{"formula": "HfTi2Cr", "sg": "#71", "xc": "r²SCAN", "calculated VBM–CBM gap [eV]": 0.00}
{"formula": "SrBeSbH", "sg": "P3m1", "xc": "LDA", "lowest zone-center optical phonon frequency (negative if imaginary) [cm-1]": 130.8, "direction-averaged optical dielectric constant": 9.960, "long-wavelength refractive index n∞ averaged over polarisation directions": 3.156, "birefringence (ne − no)": -0.291}